Calculated properties

* Ca1 In4 Zn1 (space group Cmcm): r2SCAN meta-GGA Zn 3d electron count per atom (filled states) 10, centroid of the occupied Zn 3d PDOS (E_F = 0) -8.04 eV, In 5s electron count per atom (filled states) 1.3, centroid of the occupied In 5s PDOS (E_F = 0) -5.35 eV, In 5p electron count per atom (filled states) 2.3, centroid of the occupied In 5p PDOS (E_F = 0) -3.29 eV
* C₁₅H₁₇NO (space group P2₁): r2SCAN+rVV10 N 2p electron count per atom (filled states) 3.5, centre of gravity of the occupied N 2p states with respect to the top of the valence band -4.69 eV
* LiSmEu2O4 (space group Pnma): r2SCAN meta-GGA Sm 5d electron count per atom (filled states) 1.4, centroid of the occupied Sm 5d PDOS (E_F = 0) -5.41 eV, Eu 5d electron count per atom (filled states) 1.0, centroid of the occupied Eu 5d PDOS (E_F = 0) -5.06 eV, Eu 4f electron count per atom (filled states) 6.9, centroid of the occupied Eu 4f PDOS (E_F = 0) -0.28 eV
* F1 O10 Rb2 Sc1 Si4 (space group I4/m): r2SCAN meta-GGA O 2p electron count per atom (filled states) 5.2, centre of gravity of the occupied O 2p states with respect to the top of the valence band -2.69 eV, F 2p electron count per atom (filled states) 5.6, centre of gravity of the occupied F 2p states with respect to the top of the valence band -3.14 eV
* Cs2 K1 Sb2 Sc1 (space group Ibam): r2SCAN+rVV10 Sb 5s electron count per atom (filled states) 1.7, centre of gravity of the occupied Sb 5s states with respect to the top of the valence band -7.88 eV, Sb 5p electron count per atom (filled states) 4.5, centre of gravity of the occupied Sb 5p states with respect to the top of the valence band -1.02 eV
* Bi1 Li4 Ni1 O6 (space group C2): r2SCAN+U O 2p electron count per atom (filled states) 5.1, centre of gravity of the occupied O 2p states with respect to the top of the valence band -2.69 eV
* Cr1 H2 Li1 O10 P2 V1 (space group P1): r2SCAN+U Cr 3d electron count per atom (filled states) 4.0, centre of gravity of the occupied Cr 3d states with respect to the top of the valence band -2.34 eV, V 3d electron count per atom (filled states) 2.9, centre of gravity of the occupied V 3d states with respect to the top of the valence band -3.54 eV, H 1s electron count per atom (filled states) 0.3, centre of gravity of the occupied H 1s states with respect to the top of the valence band -6.67 eV
* Co7 Mn2 Sc3 (space group R3̄m): r2SCAN meta-GGA Sc 3d electron count per atom (filled states) 1.9, centroid of the occupied Sc 3d PDOS (E_F = 0) -2.18 eV, Mn 3d electron count per atom (filled states) 5.8, centroid of the occupied Mn 3d PDOS (E_F = 0) -2.36 eV, Co 3d electron count per atom (filled states) 7.8, centroid of the occupied Co 3d PDOS (E_F = 0) -2.54 eV
* Sr2BiPoO6 (space group P21/c): r2SCAN meta-GGA Bi 6s electron count per atom (filled states) 1.6, centroid of the occupied Bi 6s PDOS (E_F = 0) -8.67 eV, Bi 6p electron count per atom (filled states) 1.2, centroid of the occupied Bi 6p PDOS (E_F = 0) -4.72 eV, Po 6p electron count per atom (filled states) 1.6, centroid of the occupied Po 6p PDOS (E_F = 0) -5.40 eV
* Au6 Pd1 Sn1 (space group Amm2): r2SCAN meta-GGA Sn 5p electron count per atom (filled states) 2.8, centroid of the occupied Sn 5p PDOS (E_F = 0) -4.33 eV
* Cs1 Rh5 Te8 (space group C2/m): r2SCAN+rVV10 Te 5p electron count per atom (filled states) 4.2, centroid of the occupied Te 5p PDOS (E_F = 0) -3.61 eV
* Ce2Ni3CuSi4 (space group P-4m2): r2SCAN meta-GGA Cu 3d electron count per atom (filled states) 9.6, centroid of the occupied Cu 3d PDOS (E_F = 0) -3.72 eV, Si 3p electron count per atom (filled states) 2.9, centroid of the occupied Si 3p PDOS (E_F = 0) -3.29 eV
* La3 Ru1 Sr1 (space group Cmmm): r2SCAN meta-GGA La 5d electron count per atom (filled states) 2.2, centroid of the occupied La 5d PDOS (E_F = 0) -1.53 eV, La 4f electron count per atom (filled states) 0.2, centroid of the occupied La 4f PDOS (E_F = 0) -1.68 eV, Ru 4d electron count per atom (filled states) 7.4, centroid of the occupied Ru 4d PDOS (E_F = 0) -2.46 eV
* kesterite-type Ag₂ZnGeS₄: r2SCAN meta-GGA Ag 4d electron count per atom (filled states) 9.8, centre of gravity of the occupied Ag 4d states with respect to the top of the valence band -2.93 eV, Zn 3d electron count per atom (filled states) 10, centre of gravity of the occupied Zn 3d states with respect to the top of the valence band -6.65 eV, Ge 4s electron count per atom (filled states) 1.2, centre of gravity of the occupied Ge 4s states with respect to the top of the valence band -10.58 eV
* Pb2(HF2)(PF6)F2 (space group P-1): r2SCAN+rVV10 Pb 6s electron count per atom (filled states) 1.9, centre of gravity of the occupied Pb 6s states with respect to the top of the valence band -3.85 eV, Pb 6p electron count per atom (filled states) 0.7, centre of gravity of the occupied Pb 6p states with respect to the top of the valence band -2.95 eV, P 3p electron count per atom (filled states) 0.8, centre of gravity of the occupied P 3p states with respect to the top of the valence band -6.94 eV
* La2 Rh1 S1 (space group Cmcm): r2SCAN+rVV10 La 5d electron count per atom (filled states) 2.1, centroid of the occupied La 5d PDOS (E_F = 0) -2.70 eV, La 4f electron count per atom (filled states) 0.2, centroid of the occupied La 4f PDOS (E_F = 0) -2.15 eV, Rh 4d electron count per atom (filled states) 8.4, centroid of the occupied Rh 4d PDOS (E_F = 0) -2.23 eV
* Ti6AlSn (space group P-6m2): r2SCAN meta-GGA Ti 3d electron count per atom (filled states) 2.9, centroid of the occupied Ti 3d PDOS (E_F = 0) -1.35 eV, Al 3p electron count per atom (filled states) 2.7, centroid of the occupied Al 3p PDOS (E_F = 0) -2.42 eV, Sn 5s electron count per atom (filled states) 1.3, centroid of the occupied Sn 5s PDOS (E_F = 0) -8.50 eV
* tin(II) tetrachloroaluminate (Al₂SnCl₈) (space group C2/c): r2SCAN+rVV10 Al 3p electron count per atom (filled states) 1.4, Sn 5s electron count per atom (filled states) 2.0, centre of gravity of the occupied Sn 5s states with respect to the top of the valence band -4.06 eV, Sn 5p electron count per atom (filled states) 1.2, Cl 3p electron count per atom (filled states) 5.4, centre of gravity of the occupied Cl 3p states with respect to the top of the valence band -1.97 eV
* Ge2 Sb1 Ti6 (space group P6̄2m): r2SCAN meta-GGA Sb 5s electron count per atom (filled states) 1.5, centroid of the occupied Sb 5s PDOS (E_F = 0) -10.75 eV, Sb 5p electron count per atom (filled states) 3.7, centroid of the occupied Sb 5p PDOS (E_F = 0) -4.06 eV
* BaPt4Sb6 (space group C2/c): r2SCAN+rVV10 Ba 5p electron count per atom (filled states) 6.0, centre of gravity of the occupied Ba 5p states with respect to the top of the valence band -13.80 eV, Pt 5d electron count per atom (filled states) 9.1, centre of gravity of the occupied Pt 5d states with respect to the top of the valence band -3.62 eV, Sb 5s electron count per atom (filled states) 1.7, centre of gravity of the occupied Sb 5s states with respect to the top of the valence band -9.68 eV
* Tl2ScInBr6 (space group R-3): r2SCAN+rVV10 Tl 6s electron count per atom (filled states) 2.0, centre of gravity of the occupied Tl 6s states with respect to the top of the valence band -4.19 eV, Tl 6p electron count per atom (filled states) 0.7, Sc 3d electron count per atom (filled states) 1.6, In 5s electron count per atom (filled states) 1.9, centre of gravity of the occupied In 5s states with respect to the top of the valence band -2.24 eV
* Bi2 In7 Sn1 (space group P1̄): r2SCAN+rVV10 In 5s electron count per atom (filled states) 1.3, centroid of the occupied In 5s PDOS (E_F = 0) -4.92 eV, In 5p electron count per atom (filled states) 1.8, centroid of the occupied In 5p PDOS (E_F = 0) -3.42 eV, Sn 5s electron count per atom (filled states) 1.6, centroid of the occupied Sn 5s PDOS (E_F = 0) -6.64 eV
* Ir1 La2 Zn1 (space group Amm2): r2SCAN meta-GGA Zn 3d electron count per atom (filled states) 9.9, centroid of the occupied Zn 3d PDOS (E_F = 0) -7.37 eV
* Cr1 Cu1 K1 Se3 (space group P2₁/m): r2SCAN meta-GGA K 3p electron count per atom (filled states) 6.0, centroid of the occupied K 3p PDOS (E_F = 0) -14.01 eV, Cu 3d electron count per atom (filled states) 9.6, centroid of the occupied Cu 3d PDOS (E_F = 0) -2.53 eV, Cr 3d electron count per atom (filled states) 4.7, centroid of the occupied Cr 3d PDOS (E_F = 0) -2.01 eV
* La2Ni2Sb (space group P4/mbm): r2SCAN meta-GGA La 5d electron count per atom (filled states) 2.3, centroid of the occupied La 5d PDOS (E_F = 0) -2.40 eV, La 4f electron count per atom (filled states) 0.2, centroid of the occupied La 4f PDOS (E_F = 0) -1.48 eV, Ni 3d electron count per atom (filled states) 8.9, centroid of the occupied Ni 3d PDOS (E_F = 0) -1.65 eV
* CaPd3 (space group I4/mmm): r2SCAN meta-GGA Pd 4d electron count per atom (filled states) 9.5, centroid of the occupied Pd 4d PDOS (E_F = 0) -2.17 eV
* As3 Ba1 Mo3 (space group P6₃/m): r2SCAN meta-GGA As 4p electron count per atom (filled states) 3.9, centroid of the occupied As 4p PDOS (E_F = 0) -2.44 eV
* V2Pd9Sn (space group P4/mmm): r2SCAN meta-GGA V 3d electron count per atom (filled states) 3.6, centroid of the occupied V 3d PDOS (E_F = 0) -1.96 eV, Pd 4d electron count per atom (filled states) 9.3, centroid of the occupied Pd 4d PDOS (E_F = 0) -3.06 eV, Sn 5s electron count per atom (filled states) 1.4, centroid of the occupied Sn 5s PDOS (E_F = 0) -7.79 eV
* L10 PdHg: r2SCAN meta-GGA Pd 4d electron count per atom (filled states) 9.6, centroid of the occupied Pd 4d PDOS (E_F = 0) -2.62 eV, Hg 5d electron count per atom (filled states) 9.9, centroid of the occupied Hg 5d PDOS (E_F = 0) -7.74 eV
* Co3(BO3)(PO4) (space group Cm): r2SCAN+U O 2p electron count per atom (filled states) 5.1, centre of gravity of the occupied O 2p states with respect to the top of the valence band -3.74 eV
* Ir5 V3 (space group Amm2): r2SCAN meta-GGA V 3d electron count per atom (filled states) 3.9, centroid of the occupied V 3d PDOS (E_F = 0) -2.17 eV, Ir 5d electron count per atom (filled states) 7.9, centroid of the occupied Ir 5d PDOS (E_F = 0) -3.66 eV
* Au1 Ba1 S2 Se1 Y1 (space group Cmcm): r2SCAN+rVV10 Ba 5p electron count per atom (filled states) 6.0, centre of gravity of the occupied Ba 5p states with respect to the top of the valence band -12.88 eV, Y 4d electron count per atom (filled states) 1.9, Au 5d electron count per atom (filled states) 9.6, centre of gravity of the occupied Au 5d states with respect to the top of the valence band -3.87 eV, Se 4p electron count per atom (filled states) 4.9